Calculations on Zn substituting for Si at the coincidence interface of Si-terminated CoSi2(111) with β-Si3N4(0001) (most stable site, one solute atom per 0.49 nm², matched at 4:1 surface cells, rotated by 0°, Si3N4 strained by -1.2% and -1.2%) with r²SCAN (remark: an idealized interface, with no sites tried inside the Si3N4) yield a solute-to-nearest-Co distance for the Zn solute of 2.35 angstrom, a solute-to-nearest-Si distance for the Zn solute of 2.39 angstrom, a Bader charge on the Zn solute atom of 0.31 e and a Voronoi volume VV of solute Zn of 13.8 Å3.